Computed values

When Mo(CO)6 adsorbed on a full inhibitor layer of acetic acid (bound by AcOH → C2H3O2* + ½ H2; 5.6 per nm²), less one molecule per cell, on clean TiN(100) (1.78 nm² cell) is calculated with rev-vdW-DF2//r2SCAN+rVV10 (remark: not checked against measurements), the molecular ΔE<sub>ads</sub> (negative for binding) is -0.71 eV.
We ran RPBE//r2SCAN+rVV10 on the reaction Mn(iPr-amd)2 → Mn(iPr-amd)* + iPr-amd* (Mn(iPr-amd)2 = bis(N,N'-diisopropylacetamidinato)manganese) on Cu(111) (clean surface) (1.48 nm² cell) (remark: r2SCAN+rVV10 missed its lab check on barriers; crowded by its periodic images; from a constrained structure, not a true saddle; the adsorbed molecule has a nearly broken bond) and found that its ΔE‡ (from the adsorbed state) is 0.14 eV.
We ran transition-state theory on HSE06-D3(BJ)//r2SCAN+rVV10 on the reaction [C3H7O]* + HfCl4 → Cl* + [C3H7O]HfCl3 at a full inhibitor layer of isopropanol (bound by iPrOH + OH* → C3H7O* + H2O; 5.0 per nm²) on amorphous HfO2 with 6.7 OH per nm² (1.19 nm² cell, gas at 10 Pa) (remark: not checked against measurements; from a constrained structure, not a true saddle; one patch of a glass that a learned potential made; other bonds change too; the top may be a constrained point on the way into the layer; with estimated vibrations) and found that its Arrhenius E<sub>a</sub> of the reaction from the adsorbed state at 250 °C is 0.85 eV, its log10 of the rate constant from the adsorbed state in s⁻¹ at 250 °C is 3.4, its log10 of the rate constant of the reverse reaction in s⁻¹ at 250 °C is 2.5 and its log10 of the reactive sticking coefficient at 250 °C is -8.6.
We ran r2SCAN+rVV10 on the reaction C8H10N* + H2O → PhNMe2 + OH* at a full inhibitor layer of N,N-dimethylaniline (bound by PhNMe2 → C8H10N* + ½ H2; 2.0 per nm²) on W(110) (clean surface) (1.48 nm² cell) and found that its H–C separation at the saddle point for the bond that forms is 1.37 Å, its d<sub>TS</sub>(O–H) of the bond cleaved in the reaction is 1.33 Å, its C-W interatomic distance at the TS geometry (min. of 13 bonds broken in the reaction) is 2.15 Å, its longest of the 13 scissile C–W bond lengths in the TS geometry is 3.07 Å, its d<sub>TS</sub>(N–W) of the bond cleaved in the reaction is 2.27 Å and its lower bound on the imaginary frequency of the transition state is 1369 1/cm.
We ran rev-vdW-DF2//r2SCAN+rVV10 on the reaction [C6H6N]* + MoCl5 → Cl* + [C6H6N]MoCl4* at a full inhibitor layer of aniline (bound by aniline → C6H6N* + ½ H2; 3.3 per nm²) on Ru(10-10) (clean surface) (0.92 nm² cell) (remark: not checked against measurements; its electronic state is in doubt; r2SCAN+rVV10's magnetism here may be an artefact) and found that its E<sub>TS</sub> relative to the separated reactants is -0.95 eV and its energy of the adsorbed products relative to the separated reactants is -1.38 eV.
When the reaction Ru(EtCp)2 → RuC14H17* + H* (Ru(EtCp)2 = bis(ethylcyclopentadienyl)ruthenium) at a full inhibitor layer of aniline (bound by aniline → C6H6N* + H*; 1.4 per nm²) on dehydrated surface of amorphous SiO<sub>2</sub> bearing strained, exposed Si centers and 1.4 free OH groups per square nanometer (1.45 nm² cell) is calculated with r2SCAN+rVV10 (remark: not checked against measurements; one patch of a glass that a learned potential made; the slab has a lower form), the E<sub>TS</sub> relative to the separated reactants is 1.43 eV, the ΔE‡ (from the adsorbed state) is 2.40 eV and the energy of the adsorbed products relative to the separated reactants is 0.38 eV.
We ran HSE06-D3(BJ)//r2SCAN+rVV10 on the reaction O-[C8H11O2Si]* + MoO2Cl2 → O-MoOCl2(O[C8H11O2Si])* at a full inhibitor layer of trimethoxy(phenyl)silane (bound by SiPh(OMe)3 + H* → SiC8H11O2* + CH4O; 1.8 per nm²) on a-Al<sub>2</sub>O<sub>3</sub> (7.2 OH/nm²) (1.11 nm² cell) (remark: not checked against measurements; one patch of a glass that a learned potential made; the slab has a lower form) and found that its energy of the adsorbed products relative to the separated reactants is -1.13 eV.